* Nb (Im-3m), interstitial F at the 1/2⟨111⟩ 71° mixed dislocation, Burgers vector 1/2⟨111⟩, line along ⟨111⟩, glide plane (110), one defect per 8.5 Å of line: PBEsol F nearest-neighbour distance at the dislocation core 2.15 Å, Löwdin atomic charge of F at the dislocation core -0.38 e, distance from the dislocation core center to the most stable site 1.9 Å, percentage excess in Voronoi volume at its preferred site in the pristine core 4.2 %